First-principles data

Q³ α-cristobalite SiO2(101) surface (4.9 SiOH nm⁻²), band of the O-H stretch of hydrogen-bonded OH bonded to Hf and Si (one mode per cell) at the reacting site after the step O-H* + HfI4 → O-HfI3* + HI, supercell cross-section 1.6 nm²
functional: DFT-PBEsol
remark: not checked against measurements; the product may have lower forms
infrared intensity (per cell, field normal to the surface): 2.6 km/mol